DFT results

MgCd2Se2S (space group Cmc21) was studied in r2SCAN+rVV10, where its mean on-site force constant Φii of Mg equals 106 N/m, its mean on-site force constant Φii of Cd equals 92 N/m, its mean on-site force constant Φii of Se equals 118 N/m and its mean on-site force constant Φii of S equals 125 N/m.
AuSb2Xe2F12 (space group P-1) was studied in r2SCAN+rVV10, where its mean on-site force constant Φii of Au equals 153 N/m, its mean on-site force constant Φii of Sb equals 795 N/m, its mean on-site force constant Φii of Xe equals 52 N/m and its mean on-site force constant Φii of F equals 158 N/m.
NiPt2Se6 (space group C2/m) was studied in r2SCAN+rVV10, where its mean on-site force constant Φii of Ni equals 216 N/m, its mean on-site force constant Φii of Pt equals 300 N/m and its mean on-site force constant Φii of Se equals 144 N/m.
Within r²SCAN, barium tetragermanate-type BaSi4O9 (space group P321) is found to have a mean on-site force constant Φii of Ba of 88 N/m, a mean on-site force constant Φii of Si of 665 N/m and a mean on-site force constant Φii of O of 362 N/m.
Within r2SCAN+U, SrLaMnTaO6 (space group Pc) is found to have a mean on-site force constant Φii of Sr of 117 N/m, a mean on-site force constant Φii of La of 175 N/m, a mean on-site force constant Φii of Mn of 138 N/m, a mean on-site force constant Φii of Ta of 490 N/m and a mean on-site force constant Φii of O of 174 N/m.
Within r²SCAN, MnCoGe (space group P3m1) is found to have a mean on-site force constant Φii of Mn of 119 N/m, a mean on-site force constant Φii of Co of 136 N/m and a mean on-site force constant Φii of Ge of 164 N/m.
zirconium tetrachloride (space group P2/c) was studied in r2SCAN+rVV10, where its mean on-site force constant Φii of Zr equals 267 N/m and its mean on-site force constant Φii of Cl equals 91 N/m.
Within r²SCAN, AgCu2F6 (space group C2/m) is found to have a mean on-site force constant Φii of Ag of 104 N/m, a mean on-site force constant Φii of Cu of 255 N/m and a mean on-site force constant Φii of F of 94 N/m.